Computed values

When Li2Pt7Pd7 in C2 (+0.5% biaxial strain in the (001) plane) is calculated with DFT (PBEsol), the a is 9.505 angstrom, the unit cell dimension b is 5.472 angstrom, the length of lattice vector c is 9.412 angstrom, the calculated density is 15.29 g/cm³, the average nearest-neighbor distance ⟨d_NN⟩ is 2.702 angstrom and the shortest center-to-vertex distance in the Pd coordination polyhedron is 2.686 angstrom.
When Bi2RuAlO6 in Fm-3m, #225 is calculated with PET-OMat-S (machine-learned potential), the frequency of the lowest Γ-point optical mode (negative values denote imaginary frequencies) is -255.5 cm⁻¹.
We ran DFT (PBEsol) on ScInO3 in Cm, #8 and found that its formation energy from the elements is -2.62 eV per atom.
We ran DFT (LDA) on MgZnAsI in P3m1, #156 and found that its elastic constant C33 is 34.77 GPa, its elastic constant C44 is 3.96 GPa, its VRH Poisson's ratio is 0.417, its aggregate compressional wave velocity V_P is 2.999 km/s, its speed of sound (shear waves, polycrystal) is 1.133 km/s and its elastic Debye temperature θ_D is 126.2 K.
We ran rVV10 on SnZnS2 in Pm, #6 and found that its mean atomic volume is 26.0 Å³/atom.
When GePb3 in P-4m2, #115 is calculated with DFT (PBE) (remark: doubtful), the mean Fermi velocity ⟨v_F⟩ is 5.463 10⁵ m/s.
We ran DFT (PBE) on SnSi5Ge6 in P-4m2, #115 (shear strain of +2.25% between the [110] and [001] directions) and found that its strain energy per atom is 2.157 meV atom⁻¹ and its shear stress component is 1.324 GPa.
When orthorhombic BaI2 (+1.5% [100] uniaxial strain) is calculated with PBE0, the computed min. direct gap is 5.138 eV.